Al$_{2}$O$_{3}$ layer on the (001) surface of germanium, mean line of the regular O atoms inside the amorphous Al2O3 in a stack
functional: r2SCAN ΔSCF on HSE06 geometries
remark: one small model of the interface
O 1s binding energy relative to the Ge valence band maximum, calibrated to one experimental peak: 530.97 eV